Simulation summary

crystal; system; theory; remark; infrared intensity per cell for polarization perpendicular to the surface [km/mol]
otherwise H-covered Si(110); "band of the Si-Si stretch of SiH3 bonded to Si (mixed with the motion of the slab's own bonds; one mode per cell) at the reacting site after the step SiH3CH3(g) → SiH3* + CH3* (at two bonded surface atoms (bare Si and bare Si)), 1.3 nm² cell"; r2SCAN+rVV10; "not checked against measurements; the product may have lower forms; less sure, as it couples to atoms that were held"; 0.1